bare Rh(111) slab, surface Rh atom (bonded to H and 9 Rh; level with the adsorbate-free surface's top heavy atom; one of 2 alike) beside the adsorbed product of the step NH3 → NH2* + H* (NH3 dissociates at a bond to H), surface coverage 1.01 nm⁻²
functional: RPBE ΔSCF on r2SCAN+rVV10 geometries
remark: the product may have lower forms
Rh 3d5/2 core-level binding energy (CLBE, Fermi-level reference, aligned to one measured peak): 306.77 eV
XPS chemical shift of Rh 3d5/2 from the substrate component: -0.45 eV